1. rhombohedral zinc metatitanate (R32): DFT-HSE06 relative energy vs. the R-3 ordering with 25% heteroatomic pairs 48.47 meV atom⁻¹
2. rhombohedral nickel titanate (R32), ordered R32 structure with 88% unlike-atom pairs: PBEsol+U (remark: not the ground state; doubtful: it includes the strain energy of another functional's geometry) relative energy vs. the R-3 ordering with 25% heteroatomic pairs 31.56 meV atom⁻¹